First-principles data

With r2SCAN+rVV10, we obtain for a surface Si atom (bonded to 4 O, and to C of the adsorbate; 3.3 Å below the adsorbate-free surface's top heavy atom) beside intact adsorbed 1,3-dimethylimidazol-2-ylidene on SiO2 (amorphous, Si-CH3 coverage 4.1 nm⁻²) (coverage = 0.69/nm2) (remark: one small patch, and a learned potential made the glass) a shortest bond length Si-O of 1.67 Å, a longest bond length Si-O of 1.72 Å and a bond length Si-C (to the adsorbate) of 2.02 Å.
Calculations on a free-standing (001) film of 6 cation layers cut from polar orthorhombic (Pca21) Hf0.5Zr0.5O2 (polar axis c, Hf and Zr in alternate planes, with 1 × (F⁻ added on the positive face and H⁺ added on the negative face) per 26 Å² cell) with one-shot HSE06 on r2SCAN+rVV10 orbitals and geometries (remark: not checked against measurements; sensitive to the arrangement of H; the k-mesh can miss a band edge) yield an electron affinity (from the bulk band edge, polarization's positive face) of 1.66 eV and an electron affinity (from the bulk band edge, polarization's negative face) of 1.67 eV.
With r2SCAN-D4//ωB97X-D3(BJ), we obtain for gaseous Ca(OH)2 (name: dihydroxocalcium) (remark: not checked against measurements) a vertical ionization energy of 8.87 eV, an adiabatic ionization energy of 8.46 eV, an adiabatic electron affinity of 0.39 eV and an anion vertical detachment energy of 0.50 eV.
With transition-state theory on ωB97M-V//r2SCAN+rVV10, we obtain for the reaction O-H* + MoCp2H2 → O-MoH2(C5H5)* + CpH (MoCp2H2 = bis(cyclopentadienyl)dihydridomolybdenum) on a-Al2O3 with a surface OH coverage of 7.2 per nm² (in-plane cell area 1.11 nm², pressure of the gas 10 Pa) (remark: r2SCAN+rVV10 missed its lab check on sticking probabilities; one patch of a glass that a learned potential made; the slab has a lower form) a Arrhenius activation energy of the reaction from the adsorbed state (250 °C) of 2.03 eV, a log10 of the rate constant of the reaction from the adsorbed state in s⁻¹ (250 °C) of -6.9, a log10 of the reverse rate constant in s⁻¹ (250 °C) of 7.0 and a log10 of the reaction probability per collision (250 °C) of -13.6.
Calculations on the reaction H2O* + F* → HF* + OH* on Al-terminated θ-CuAl2(001) with harmonic transition-state theory on rev-vdW-DF2 (remark: this method missed its lab check on barriers; a lower minimum lies just before the saddle) yield a log10 of the forward rate constant in s⁻¹ (200 °C, per site at unit coverages) of 6.8, a log10 of the forward rate constant in s⁻¹ (300 °C, per site at unit coverages) of 8.0 and a log10 of the forward rate constant in s⁻¹ (400 °C, per site at unit coverages) of 8.9.
Calculations on ZrO2:Lu (Pca2₁, 18.8% cation-site substitution, 4.69% of O sites vacant for charge balance) (zero pressure, one Zr26Lu6O61 SQS) with LDA (remark: the polar phase is strongly distorted) yield a mean static permittivity (at fixed strain) of 27.9, a static permittivity along the long axis a (at fixed strain) of 23.9, a static permittivity along b (at fixed strain) of 25.7 and a static permittivity along the polar axis c (at fixed strain) of 34.0.
Calculations on an ordered monolayer of the alkyne C20H38 (R-C≡CH → RCC* + ½ H2, R = octadecyl) on clean Ru(0001) single-crystal surface (packing density 3.97 molecules/nm², 1 per supercell) with optB88-vdW on rev-vdW-DF2 geometries (remark: not checked against measurements; noisy by about 0.05 eV) yield a work function of the uncoated surface of 5.32 eV.
Calculations on SnCl4 adsorbed on Ir(111), with a quarter layer of O in fcc hollows (2×2) (coverage 0.98 per nm², intact) with r2SCAN+rVV10 (remark: at best metastable, as a reacted form is lower in r2SCAN+rVV10) yield a shortest bond from adsorbate Sn to surface Ir of 2.60 Å, a shortest bond from adsorbate Cl to surface Ir of 2.38 Å and a largest change in Sn-Cl bond length on adsorption of 0.412 Å.
Calculations on the reactant complex of the gas-phase reaction Ru(cymene) + Si(NH2)4 → RuH(NHSi(NH2)3)(cymene) (triplet; second reactant: a molecular model of an amino group; surface modeled: silicon nitride; cymene: p-cymene) with ωB97X-D3(BJ) (ωB97X-V for some structures) yield an entropy at 298 K and 1 bar relative to the separated reactants of -171.4 J/(mol K).
With ωB97X-D3(BJ), we obtain for the gas-phase ligand exchange Al(CH3CH(CH3)O)(CH3)2 + AlH3 → AlH(CH3CH(CH3)O)(CH3) + AlH2(CH3) a Al-C distance (reacting bond in the first reactant) of 1.95 Å, a Al-C Mayer bond order (reacting bond in the first reactant) of 1.08, a Hirshfeld charge on the Al in the first reactant of 0.61 e, a Al-H distance (reacting bond in the second reactant) of 1.59 Å, a Al-H Mayer bond order (reacting bond in the second reactant) of 0.95 and a Hirshfeld charge on the Al in the second reactant of 0.49 e.
With r2SCAN-D4//ωB97X-D3(BJ), we obtain for the gas-phase dissociative electron attachment e⁻ + BCl2I → BClI + Cl⁻ (remark: not checked against measurements) a thermochemical threshold energy at 0 K of 1.29 eV.
Calculations on the ligand transfer F* + Hhfac → hfac* + HF, which hands hfac to a top Y atom (originally bonded to 8 F) on YF3 surface with (010) orientation (1.66 nm² surface cell) with ωB97M-V//r2SCAN+rVV10 (remark: not checked against measurements; the product has a lower form) yield a reaction energy (from the separated reactants to the separated products) of 0.08 eV and a desorption energy of the gaseous product of 0.70 eV.
With HSE06, we obtain for the As_Si-F_i complex in diamond cubic elemental silicon (charge +1, spin 1/2, about Cs symmetry, nucleus: Si with 4 Si at 2.34 to 2.36 Å, 5.51 Å from the atom with the most spin, mean of 2 alike) (remark: this charge is never the stable one; probably depends on the cell's size; the isotropic part lacks core polarization) an isotropic ²⁹Si hyperfine coupling a of -25.5 MHz and an axial ²⁹Si hyperfine coupling b (A∥ = a + 2b) of -1.17 MHz.
With r2SCAN ΔSCF, we obtain for the O_N-Zn_Ga complex in wurtzite gallium mononitride in P6_3mc (charge 0, atom: Zn with 3 N at 1.98 Å and 1 O at 2.19 Å, part of the defect) (remark: such values missed their lab check, which had only other elements) a core-level Zn 2p binding-energy shift (relative to Zn on Ga's site at charge -1) of 0.91 eV, an initial-state part of the Zn 2p shift (relative to Zn on Ga's site at charge -1) of 0.80 eV and a final-state (screening) part of the Zn 2p shift (relative to Zn on Ga's site at charge -1) of 0.11 eV.
Calculations on an isolated pair of neutral Fe and Cu atoms (lowest electronic state found, spin-unrestricted) with scalar-relativistic r2SCAN yield a net number of unpaired spins (1.3 Å apart) of 5, a net number of unpaired spins (1.4 Å apart) of 5, a net number of unpaired spins (1.5 Å apart) of 5, a net number of unpaired spins (1.6 Å apart) of 5, a net number of unpaired spins (1.8 Å apart) of 5 and a net number of unpaired spins (2 Å apart) of 5.
With r2SCAN + T-matrix and Boltzmann transport, we obtain for the Ga_In defect in bixbyite diindium trioxide in Ia-3 (In position of site symmetry S6, charge state 0, defect density 1E20/cm³) (remark: this method missed its lab check) a lattice thermal conductivity at 300 K (with only the defect's mass change) of 13.2 W/(m K) and a lattice thermal conductivity at 300 K (with only the defect's force-constant change) of 13.2 W/(m K).